compound	case	functional	remark	smallest-magnitude principal value of the ²⁹Si hyperfine tensor [MHz]	intermediate-magnitude principal value of the ²⁹Si hyperfine tensor [MHz]	silicon-29 hyperfine interaction along the principal axis of strongest coupling [MHz]
diamond cubic Si	Mn interstitial (Mn_i), charge +1, spin 2, about C3v symmetry, nucleus: Si with 4 Si at 2.34 to 2.35 Å, 4.81 Å from the atom with the most spin, mean of 3 alike	HSE	the isotropic part lacks core polarization	-2.83	-2.91	-4.81